| Compound | Space group | Functional | Remark | Mixing enthalpy with respect to P21/m Ag2CO3 and P21/m Ag2CS3 [meV per atom] |
|---|---|---|---|---|
| Ag4C2SO5 | Pm | r²SCAN+D4 | doubtful: the cell and its end members may not have kept one structure | 2.597 |